DFT results

## gas-phase dissociative ionization e⁻ + SiMeI → SiMe⁺ + I + 2 e⁻
B2GP-PLYP-D3(BJ)//ωB97X-D3(BJ) results
remark: not checked against measurements
reaction threshold energy from thermochemistry at 0 K: 10.02 eV